the Hf_Mo substitutional defect near the interface of amorphous HfO2 on 1L MoS2 (3.0 Å from interface 2 on the monolayer MoS2 side, 6-fold S-coordinated site) was studied in HSE06+D3(BJ) (remark: one site in one model; a broken-symmetry spin state), where its ε_vert(0 → -1) − E_VBM(monolayer MoS2) equals 0.85 eV, its lattice relaxation energy following the vertical 0 → -1 transition equals 0.18 eV, its ε_vert(-1 → 0) − E_VBM(monolayer MoS2) equals 0.52 eV, its lattice relaxation energy following the vertical -1 → 0 transition equals 0.15 eV and its ΔQ (0/-1) equals 1.1 amu^½ Å.
a near-interface hydrogen interstitial in a-SiO2/ML-MoS2 (at a depth of 0.4 Å inside the single-layer MoS2 measured from interface 1, with 1 O bond(s) in the +1 charge state and 1 H bond(s) in the -1 charge state) was studied in HSE06+D3(BJ) (remark: one site in one model; a metastable level; includes a wider rearrangement of the stack; its depth differs with its charge; this method missed its lab check; includes rebonding), where its ε_vert(0 → +1) − E_VBM(monolayer MoS2) equals 0.59 eV, its lattice relaxation energy following the vertical 0 → +1 transition equals 1.23 eV and its ΔQ (+1/0) equals 4.9 amu^½ Å.